Calculated properties

formula & space group & case & method & remark & result \\
\hline
Mn2MgC & No. 160 & - & DFT (PBEsol) & without LO-TO splitting & highest zone-center phonon frequency 655 cm-1 \\
Bi2SSe2 & C2/m & - & DFT (PBEsol) & - & formation energy -0.3 eV/atom \\
ordered Zn0.5Cd0.25Hg0.25Se & No. 121 & - & DFT (PBEsol) & - & mean electron effective mass 0.04 m_e \\
Pb2Se3 & No. 167 & - & rev-vdW-DF2 & - & density of states within about 0.2 eV of the Fermi level 0.956 states/eV per atom \\
InWOBr4 & No. 12 & -4.5% isotropic strain within the (100) plane & rev-vdW-DF2 & - & volume 24 Å³/atom \\
Li2CrBr5 & Cm & - & PBEsol+DMFT & - & largest lasting moment of a d shell in the paramagnet 3.138 μB; largest instantaneous moment of a d shell 3.313 μB \\
FeCaOS & No. 36 & - & r2SCAN meta-GGA & - & formation energy -1.9 eV/atom \\
In2BeSiN4 & No. 121 & - & PET-OMat-S (machine-learned potential) & - & lowest optical phonon at the zone centre (negative if imaginary) 153.7 cm⁻¹ \\